crystal; symmetry; functional; workfunction [eV]
cubic YPb3(221); Pm-3m, no. 221; r2SCAN; 3.71